DFT results

ordered Cd0.125Zn0.875S0.625Se0.375 (P3m1)
functional: DSH
calculated lowest direct band-gap energy E_dir: 2.318 eV

ordered In0.25Ga0.25Al0.5P0.5Sb0.5 (P2)
functional: hybrid DFT (HSE06)
V/N: 25.8 Å³/atom

Rb2LiIrCl6 (I4/m)
functional: PET-MAD-S 1.6 (machine-learned potential)
remark: doubtful
V/N: 24.3 Å³/atom

Hf4N (Cmmm), fixed Ti4N cell
functional: DFT (LDA)
density of states within about 0.2 eV of the Fermi energy: 0.584 states/eV per atom

Mg3Cd2HgTe6 (P3m1)
functional: DFT (r2SCAN)
ΔH_f: -0.75 eV atom⁻¹

Te3Se5O18 (R3)
functional: PBE0
calculated energy band gap: 3.53 eV

tetragonal strontium hafnate, (001) biaxial strain, ε = +2%
functional: hybrid DFT (HSE06)
calculated energy band gap: 5.61 eV
experiment: unstrained SrHfO3 (cubic perovskite, Pm-3m): band gap = 6.1 eV

BaLa2Fe (R3m)
functional: BEEF-vdW
density of states within about 0.2 eV of the Fermi energy: 1.061 states/eV per atom
average electron speed at the Fermi level: 2.177 10⁵ m/s

TlPbGaF6 (P3)
functional: r2SCANh
V/N: 15.8 Å³/atom

ordered Ti0.5Zr0.5Si (C2/m)
functional: DFT (r2SCAN)
V/N: 16.3 Å³/atom

MgAgGaTe3 (Cm)
functional: hybrid DFT (HSE06)
V/N: 31.9 Å³/atom

PtPd2Cu (P4/mmm)
functional: HSEsol
bulk modulus K: 212 GPa

SrFeIrSe6 (P312)
functional: hybrid DFT (HSE06)
magnetic moment: 0.33 μB per atom

CsAlS2 (Ama2)
functional: DFT-PBEsol
ΔH_f: -1.34 eV atom⁻¹

TiNbAl2 (Pmn21)
functional: PET-OMAD-S (machine-learned potential)
ΔH_f: -0.32 eV atom⁻¹

Mg2Pd2Al (Immm)
functional: MACE-MPA-0 (machine-learned potential)
V/N: 17.7 Å³/atom